Calculated properties

| crystal | symmetry | system | method | remark | result | observed |
|---|---|---|---|---|---|---|
| SiGe | R-3m | +2% biaxial strain in the (0001) plane | DFT (PBE) | doubtful: the gap is so narrow that the bands may be crossed or inverted | theoretical Eg 0.09 eV | Si0.5Ge0.5 (alloy, amorphous): optical gap = 1.43 eV (film, hydrogenated a-Si,Ge:H, about 50 at.% Ge, magnetron sputtered, Tauc plot) |
| SbB₃O₆ | C2, No. 5 | - | HSE06@PBE | - | theoretical Eg 5.24 eV | - |
| tin germanide (SnGe) | I4̄m2, No. 119 | under uniaxial strain of -1% in the [110] direction | PET-MAD-S 1.6 (machine-learned potential) | - | ΔE vs. the undeformed cell 0.741 meV/atom; uniaxial stress (tension positive) -0.999 GPa | - |
| Ag6GaBi | Pmm2 | -1.5% biaxial strain in the (001) plane | SevenNet-0 (machine-learned potential) | - | ΔE vs. the undeformed cell 1.469 meV/atom; mean in-plane stress (negative in compression) -0.794 GPa | - |